Task: estimate the HSE06 + Boltzmann transport with a constant mean free path result for YZnGa (space group P63/mmc) (r2SCAN structure) (remark: not checked against measurements).
Answer: Δρ⊥/ρ0 (orbital, averaged over three axes, Bλ = 100 T·nm) 1.8 %, Δρ⊥/ρ0 (orbital, averaged over three axes, Bλ = 1000 T·nm) 52 %, orbital contribution to the longitudinal magnetoresistance at Bλ = 100 T nm, averaged over x, y and z 0.56 % and orbital contribution to the longitudinal magnetoresistance at Bλ = 1000 T nm, averaged over x, y and z 10 %

Task: estimate the harmonic transition-state theory on RPBE//rev-vdW-DF2 result for loss of one H from AlH2(N(CH3)3)* to form AlH(N(CH3)3)* and H* on tungsten (110).
Answer: log10(kf/s⁻¹) at 200 °C 12.6, log10(kf/s⁻¹) at 300 °C 12.7, log10(kf/s⁻¹) at 400 °C 12.9 and log10 of the reverse rate constant in s⁻¹ at 300 °C, per site at unit coverages 10.4

Task: estimate the r2SCAN+rVV10 result for a surface Mo atom (bonded to H and 10 Mo, and to C of the adsorbate; level with the adsorbate-free surface's top heavy atom) beside intact adsorbed CoCp2 on bare Mo(110) (coverage 0.89 per nm²) (remark: partly dissociated, with a bond stretched by over 18%).
Answer: interatomic distance between bonded Mo and H atoms 1.95 Å, shortest Mo-Mo bond distance 2.67 Å, upper end of the Mo–Mo bond-length range 3.15 Å and Mo–C(ads) bond length 2.25 Å

Q: What does DFT-HSE06 give for Ti_i in monoclinic zirconia (ground-state configuration along the migration path) (remark: a rival form or path lies close; not checked against measurements)?
A: The minimum eigenvalue of the elastic dipole tensor P(q = +4), electron chemical potential at the VBM (positive for a defect that expands the host) is 5.5 eV, the elastic dipole tensor, middle principal component, q = +4, EF at VBM, positive if the defect expands the lattice is 21.6 eV and the largest principal value of the elastic dipole tensor in charge state +4 with the Fermi level at the VBM (positive for lattice expansion) is 28.8 eV.

Q: What does LAK on r2SCAN geometries give for an O atom (bonded to 3 In; 1.93 Å from the defect) at interstitial H (charge -1; as a hydroxyl; nearest metals Ga at 2.3 Å, In at 2.8 Å, In at 2.9 Å, In at 3.2 Å and In at 3.3 Å) in InGaZnO4 with an amorphous structure (remark: such values missed their lab check; a learned potential made the glass; it may ionize in a larger cell; metals trap two of the electrons, and in HSE06 such forms are almost never as stable as charge +1)?
A: The oxygen-17 quadrupolar coupling C_Q is 3.66 MHz.

Task: estimate the ωB97M-V//ωB97X-D3(BJ) result for gaseous AuBr3 (name: gold tribromide).
Answer: S–T gap E_triplet − E_singlet (without ZPVE) 0.49 eV

Q: What does r2SCAN (VASP) give for Zr_Ge at the (111) CTB in Ge (germanium) (space group Fd-3m) (in the q = 0 charge state) (remark: not checked against measurements; a lower structure may be missing)?
A: The segregation energy at the site closest to the fault plane (negative = bound) is -0.094 eV, the E_seg at the most stable site near the fault, negative for binding is -0.461 eV and the Δγ per 1% of sites (dilute random solution estimate) is -12.9 mJ/m².

Q: What does transition-state theory on rev-vdW-DF2//r2SCAN+rVV10 (no better than guessing on published processes) give for the initial uptake of tris(acetylacetonato)ruthenium with no inhibitor on amorphous MoO3 with 4.1 OH per nm² (a model of molybdenum's native oxide) versus amorphous Si3N4 with 4.3 NH2 and 4.3 NH per nm² (partial pressure of the precursor: 10 Pa) (remark: this method missed its lab check on sticking probabilities; first steps on ideal surfaces, not a film's selectivity; one patch of a glass that a learned potential made; the slab has a lower form; this approach missed its lab check on selectivity; uptake on oxidised Mo is rough)?
A: The log10 of the uptake rate ratio, surface-oxidized Mo versus Si3N4, 250 °C is 9.6 and the log10 of the uptake rate ratio, surface-oxidized Mo versus Si3N4, 350 °C is 7.8.